First-principles data

Compound; Symmetry; System; Theory; Result
Co3Sn4; R-3m; (0001) surface plane, slab thickness = 8.8 Å; PBEsol+DMFT; "largest lasting moment of a d shell in the paramagnet 0.292 μB; largest instantaneous moment of a d shell 1.415 μB; mass enhancement of the quasiparticles 1.412"
AgCu2Sn4; -; (10-11) film, about 7 Å thick (on the ordered crystal's own axes), with Al for the outermost Sn; r2SCAN; density of states within about 0.2 eV of the Fermi level 0.320 states/eV per atom
Ba2PtCuZn6; R-3m; (11-20) surface, 9.9 Å film; LDA; work function 2.85 eV
YPdBC; P4/nmm; neutral B-site vacancy (V_{B}), 32-atom cell, chemical potentials of the pure elements; r2SCAN+rVV10; formation energy 2.58 eV